Computed values

formula  symmetry  system  theory  remark  result  experimental value
orthorhombic SnGe3S4Se4  P222  -  HSE06+D3(BJ)  doubtful: it includes the strain energy of another functional's geometry  E_mix (ref. SnSSe and GeSSe, both Pccm) 7.026 meV atom⁻¹  -
orthorhombic Fe6AlSi5  Immm  -  DFT-r2SCAN  doubtful: it includes the strain energy of another functional's geometry  heat of formation -0.31 eV per atom  -
monoclinic In3GaAl8As12  Cm  -  DFT-PBEsol  -  hole effective mass m_h* harmonically averaged over directions 0.187 m_0; E_mix (ref. InAl2As3 and GaAl2As3, both Imm2) 1.744 meV atom⁻¹  -
cubic Ca2PtPd  Fm-3m  -  SevenNet-l3i5 (machine-learned potential)  -  atomic volume 21.7 A^3/atom  -
chalcopyrite InGaSb2 (110)  -  6.7-Å-thick slab  HSE03  -  theoretical lowest direct band-gap energy E_dir 0.875 eV  bulk Ga0.5In0.5Sb (alloy, F-43m): band gap = 0.34 eV
rhombohedral In2GaAl3N6  R3  -  DFT-HSE06  -  theoretical widest band gap in the vicinity of the Fermi level 2.778 eV; theoretical E_LUMO − E_HOMO 2.778 eV  -
tetragonal CoNi2Cu  I4/mmm  -  DFT-r2SCAN  -  density of states within about 0.2 eV of the Fermi energy 0.993 states/eV per atom; mean Fermi velocity ⟨v_F⟩ 2.595 10⁵ m/s; degree of spin polarisation around E_F -72.76 %; largest on-site spin moment 2.064 Bohr magnetons  -
ilmenite NiTiO3  R-3  Pb substituting for Ni, 1 in 8  DFT-HSE06  not the ground state  theoretical widest band gap in the vicinity of the Fermi level 2.908 eV; theoretical E_LUMO − E_HOMO 2.908 eV; total magnetic moment per cell 14 Bohr magnetons; largest on-site spin moment 1.750 Bohr magnetons  -
cubic La6In2N  Fm-3m  -  PET-OMat-S (machine-learned potential)  -  atomic volume 30.3 A^3/atom  -
monoclinic Hf3ZrNi4Ga2Bi2  C2  -  PET-OMat-S (machine-learned potential)  -  heat of formation -0.48 eV per atom  -
trigonal SrSiBi2O8  P-3  -  DFT-HSE06  -  heat of formation -1.44 eV per atom  -
cubic Li2MgIn (110)  Fm-3m  11.7-Å-thick slab  DFT-HSE06  doubtful  density of states within about 0.2 eV of the Fermi energy 0.305 states/eV per atom  -